DFT results

crystal & symmetry & system & functional & result \\
\hline
Ti$_7$C$_3$N$_4$ & No. 107 & +1% equibiaxial strain in (001) & PET-OMat-S (machine-learned potential) & energy difference ΔE with respect to the unstrained lattice 3.353 meV/atom; average in-plane stress (σ$_{xx}$ + σ$_{yy}$)/2 (tensile > 0) 5.312 GPa \\
Na3LiS4 & P3m1 & -2% biaxial strain in the (0001) plane & DFT (LDA) & energy difference ΔE with respect to the unstrained lattice 5.133 meV/atom; average in-plane stress (σ$_{xx}$ + σ$_{yy}$)/2 (tensile > 0) -1.977 GPa \\
ordered PbS$_{0.8}$Se$_{0.2}$ & No. 166 & +1.6% [1$\bar{1}$00] uniaxial strain, lateral dimensions fixed & MACE-MPA-0 (machine-learned potential) & energy difference ΔE with respect to the unstrained lattice 1.706 meV/atom; axial stress under uniaxial loading (tensile positive) 1.209 GPa \\
B2 PtAl & Pm-3m & +0.75% biaxial strain in the (001) plane & MEAM (force field) & energy difference ΔE with respect to the unstrained lattice 0.752 meV/atom; average in-plane stress (σ$_{xx}$ + σ$_{yy}$)/2 (tensile > 0) 1.074 GPa \\